| Crystal | Symmetry | System | Theory | Calculated smallest direct gap [eV] |
|---|---|---|---|---|
| Ca4MgTe5 | Immm | +1% biaxial strain in the (001) plane | HISS | 2.963 |